- am-InGaZnO₄, O atom (bonded to 2 In, 1 Ga and 1 Zn; 2.75 Å from the defect) at an O vacancy holding two H (charge 0; as two H on metals; the missing O was bonded to 2 Ga and 1 Zn; nearest metals Ga at 1.9 Å, Zn at 2.1 Å, Ga at 2.5 Å, Ga at 3.1 Å and Zn at 3.4 Å): HSE06 on r2SCAN geometries (remark: such values missed their lab check; a learned potential made the glass) quadrupole coupling C_Q of ¹⁷O -2.66 MHz